Calculated properties

We ran harmonic transition-state theory on RPBE//rev-vdW-DF2 on the loss of one F atom from adsorbed CHC(CF)O to the Cu(111) surface, leaving CHC(C)O* and F* and found that its lg(k_fwd/s⁻¹) at 200 °C is 3.2, its lg(k_fwd/s⁻¹) at 300 °C is 4.9, its lg(k_fwd/s⁻¹) at 400 °C is 6.2 and its log₁₀(k_−1/s⁻¹), reverse step, per site with θ = 1 for each reacting adsorbate, T = 300 °C is 6.2. We ran harmonic transition-state theory on optB88-vdW//rev-vdW-DF2 on the reaction (CH3)3CNH2* → (CH3)3CNH* + H* on Si-terminated hexagonal MoSi2(10-11) (remark: the same calculation in rev-vdW-DF2 missed its lab check on barriers) and found that its lg(k_fwd/s⁻¹) at 200 °C is 6.0, its lg(k_fwd/s⁻¹) at 300 °C is 7.2, its lg(k_fwd/s⁻¹) at 400 °C is 8.0, its log₁₀(k_−1/s⁻¹), reverse step, per site with θ = 1 for each reacting adsorbate, T = 300 °C is 1.3 and its log₁₀ of the surface reaction probability per collision from the gas phase at 300 °C is -0.3. When the elementary step cyclo[CH(O)CH2CH2CHCHCH]* → 1,3-CHD* + O* over Rh(111) (chd: 1,3-cyclohexadiene) is calculated with harmonic transition-state theory on r2SCAN+rVV10//rev-vdW-DF2 (remark: the same calculation in rev-vdW-DF2 missed its lab check on barriers; the slab's lower magnetic state isn't used), the lg(k_fwd/s⁻¹) at 200 °C is 5.6, the lg(k_fwd/s⁻¹) at 300 °C is 7.0, the lg(k_fwd/s⁻¹) at 400 °C is 8.0 and the log₁₀(k_−1/s⁻¹), reverse step, per site with θ = 1 for each reacting adsorbate, T = 300 °C is 1.8. We ran harmonic transition-state theory on r2SCAN+rVV10//rev-vdW-DF2 on the splitting of adsorbed MoF into molybdenum and fluorine adatoms on the (110) face of molybdenum already covered with 8.9 carbon atoms per square nanometer (lateral cell area: 1.12 nm²) (remark: the same calculation in rev-vdW-DF2 missed its lab check on clean surfaces' barriers; the surface itself rearranges; the layer rearranges into a higher form than its reference, and a lower one may exist; the layer has a lower arrangement that the search missed; the barrier may be too high, as the path starts above the reactants' lowest state; may include a further rebuilding of the surface; the barrier may be too low, as DFT didn't follow the whole path) and found that its lg(k_fwd/s⁻¹) at 200 °C is 0.8, its lg(k_fwd/s⁻¹) at 300 °C is 2.8 and its lg(k_fwd/s⁻¹) at 400 °C is 4.2.